We ran r²SCAN on Ag₄Au₇Al (P3̄m1) and found that its reflectance (450 nm) is 55 %, its reflectance (550 nm) is 76 %, its reflectance (633 nm) is 85 % and its reflectance (650 nm) is 86 %.
We ran r²SCAN on TiCuIn₂ (P4/mmm) and found that its reflectance (450 nm) is 42 %, its reflectance (550 nm) is 48 %, its reflectance (633 nm) is 47 % and its reflectance (650 nm) is 46 %.
When Sr₂InRhO₆ (Fm3̄m) is calculated with r²SCAN, the reflectance (450 nm) is 15 %, the reflectance (550 nm) is 13 %, the reflectance (633 nm) is 15 % and the reflectance (650 nm) is 16 %.
We ran r²SCAN on Y₂Au₇Al₁₂ (P3̄) and found that its reflectance (450 nm) is 58 %, its reflectance (550 nm) is 59 %, its reflectance (633 nm) is 61 % and its reflectance (650 nm) is 61 %.
We ran r²SCAN on AuSnSe2 (R-3m) and found that its reflectance (450 nm) is 63 %, its reflectance (550 nm) is 49 %, its reflectance (633 nm) is 43 % and its reflectance (650 nm) is 47 %.
We ran r²SCAN on Cu₃SnSe₃S (Cm) and found that its reflectance (450 nm) is 22 %, its reflectance (550 nm) is 22 %, its reflectance (633 nm) is 23 % and its reflectance (650 nm) is 23 %.
We ran r2SCAN+rVV10 on 1T-SiTe₂ and found that its reflectance (450 nm) is 37 %, its reflectance (550 nm) is 34 %, its reflectance (633 nm) is 38 % and its reflectance (650 nm) is 37 %.
When Gd3ZnO (Pm-3m) is calculated with r²SCAN, the reflectance (450 nm) is 44 %, the reflectance (550 nm) is 50 %, the reflectance (633 nm) is 52 % and the reflectance (650 nm) is 52 %.
We ran r²SCAN on MgPd₉Cu₂ (P4/mmm) and found that its reflectance (450 nm) is 62 %, its reflectance (550 nm) is 66 %, its reflectance (633 nm) is 68 % and its reflectance (650 nm) is 69 %.
We ran r²SCAN on Zr₅Bi₂ (C2/c) and found that its reflectance (450 nm) is 51 %, its reflectance (550 nm) is 51 %, its reflectance (633 nm) is 53 % and its reflectance (650 nm) is 53 %.
When YNi₃P₂ (C2/m) is calculated with r²SCAN, the reflectance (450 nm) is 41 %, the reflectance (550 nm) is 46 %, the reflectance (633 nm) is 49 % and the reflectance (650 nm) is 50 %.
When Ag₃Zn₂Al₆ (R3̄m) is calculated with r²SCAN, the reflectance (450 nm) is 81 %, the reflectance (550 nm) is 81 %, the reflectance (633 nm) is 83 % and the reflectance (650 nm) is 84 %.
When Dy₃Rh₃Ga₈ (Immm) is calculated with r²SCAN, the reflectance (450 nm) is 51 %, the reflectance (550 nm) is 51 %, the reflectance (633 nm) is 53 % and the reflectance (650 nm) is 53 %.
When LaNiRhGaSb (P4/nmm) is calculated with r²SCAN, the reflectance (450 nm) is 43 %, the reflectance (550 nm) is 49 %, the reflectance (633 nm) is 53 % and the reflectance (650 nm) is 53 %.
When BaNiAs (P213) is calculated with r²SCAN, the reflectance (450 nm) is 36 %, the reflectance (550 nm) is 37 %, the reflectance (633 nm) is 46 % and the reflectance (650 nm) is 46 %.
We ran r²SCAN on Zr2CSe (R-3m) and found that its reflectance (450 nm) is 33 %, its reflectance (550 nm) is 35 %, its reflectance (633 nm) is 42 % and its reflectance (650 nm) is 44 %.
We ran r²SCAN on CaMgAu6 (P4/mmm) and found that its reflectance (450 nm) is 53 %, its reflectance (550 nm) is 79 %, its reflectance (633 nm) is 82 % and its reflectance (650 nm) is 83 %.
We ran r²SCAN on Hf2Zn3Ga (Fmmm) and found that its reflectance (450 nm) is 42 %, its reflectance (550 nm) is 48 %, its reflectance (633 nm) is 49 % and its reflectance (650 nm) is 49 %.
When Hf6NbSn2 (P-62m) is calculated with r²SCAN, the reflectance (450 nm) is 53 %, the reflectance (550 nm) is 54 %, the reflectance (633 nm) is 56 % and the reflectance (650 nm) is 57 %.
When SrScIn₂ (P4/mmm) is calculated with r²SCAN, the reflectance (450 nm) is 51 %, the reflectance (550 nm) is 58 %, the reflectance (633 nm) is 58 % and the reflectance (650 nm) is 58 %.
When Mg₃GeN (Pm3̄m) is calculated with r²SCAN, the reflectance (450 nm) is 23 %, the reflectance (550 nm) is 13 %, the reflectance (633 nm) is 34 % and the reflectance (650 nm) is 39 %.
When Cr₂Rh₃ (I4/mmm) is calculated with r²SCAN, the reflectance (450 nm) is 61 %, the reflectance (550 nm) is 64 %, the reflectance (633 nm) is 70 % and the reflectance (650 nm) is 71 %.
When La2Cu3Zn (Fmmm) is calculated with r²SCAN, the reflectance (450 nm) is 42 %, the reflectance (550 nm) is 65 %, the reflectance (633 nm) is 78 % and the reflectance (650 nm) is 80 %.
When Sr₂Pd₂Ga (Fdd2) is calculated with r²SCAN, the reflectance (450 nm) is 42 %, the reflectance (550 nm) is 56 %, the reflectance (633 nm) is 59 % and the reflectance (650 nm) is 60 %.